La$_{4}$Cr$_{2}$O$_{4}$I$_{9}$ [C2/m] / r2SCAN+U / volume: 33.5 Å³ per atom